First-principles data

## orthorhombic Ru2Si (Pnma, no. 62), vacancy-C pair (v_Ru–C_i), vacancy on the 4c Ru site whose nearest neighbor is Si at 2.44 Å, in a hole beside the vacant site
PBEsol results
remark: not checked against measurements; only metastable, as the same atoms are lower as a pair
formation energy relative to that of C's most stable site (extreme Ru-rich limit, where a native defect costs no energy): 1.61 eV
formation energy relative to that of C's most stable site (extreme Si-rich limit, where a native defect costs no energy): 0.93 eV
formation energy relative to that of C's most stable site (chemical potentials midway between their two extremes): 1.27 eV

## hexagonal ruthenium (P6_3/mmc, no. 194), vacancy-C pair (v_Ru–C_i)
RPBE results
remark: not checked against measurements
formation energy relative to that of C's most stable site: 1.78 eV

## orthorhombic titanium disilicide (Fddd, no. 70), vacancy-C pair (v_Ti–C_i), in a hole beside the vacant site, with a the shortest axis and c the longest
PBEsol results
remark: not checked against measurements
formation energy relative to that of C's most stable site (extreme Ti-rich limit, where a native defect costs no energy): 3.68 eV
formation energy relative to that of C's most stable site (extreme Si-rich limit, where a native defect costs no energy): 0.15 eV
formation energy relative to that of C's most stable site (chemical potentials midway between their two extremes): 1.92 eV

## rhombohedral MoAl5 (R-3c, no. 167), rearranged defect that began as C on Al's site, started at Al(12c)
RPBE results
remark: not checked against measurements; a host atom left its site as it relaxed
formation energy relative to that of C's most stable site (extreme Al-rich limit, where a native defect costs no energy): 1.29 eV
formation energy relative to that of C's most stable site (extreme Mo-rich limit, where a native defect costs no energy): 0.62 eV
formation energy relative to that of C's most stable site (chemical potentials midway between their two extremes): 0.87 eV

## hexagonal pentatitanium trisilicide (P6_3/mcm, no. 193), vacancy-C pair (v_Ti–C_i), Ti(6g) vacancy
RPBE results
remark: not checked against measurements; a lower pair with a displaced host atom isn't counted; probably only metastable against splitting into two defects
formation energy relative to that of C's most stable site (extreme Ti-rich limit, where a native defect costs no energy): 4.46 eV
formation energy relative to that of C's most stable site (extreme Si-rich limit, where a native defect costs no energy): 3.03 eV
formation energy relative to that of C's most stable site (chemical potentials midway between their two extremes): 3.74 eV